ωB97M-V/SMD//B3LYP-D4 run on transition state in the aqueous cleavage of the Ti-N bond of Ti(NH2)3-NHTi(NH2)3 (a cluster model of a nitrogen-rich nitride of Ti) by acid hydrolysis with H3O⁺, 3 further explicit waters, etchant at 1 mol/L, hydrolysis; at this point: Ti-N breaks finished: Ti-N Wiberg bond order (bond to the leaving group) = 0.04